Simulation summary

| formula | space group | functional | shear modulus [GPa] | modulus of elasticity [GPa] |
|---|---|---|---|---|
| orthorhombic Y2ThIr | Pnma | r²SCAN | 27 | 70 |
| orthorhombic Y2GeAs | Cmcm | r²SCAN | 52 | 128 |
| HgCdTeSe | Cc | r2SCAN+rVV10 | 13 | 37 |
| beta-GaS | P6_3/mmc | r2SCAN+rVV10 | 22 | 55 |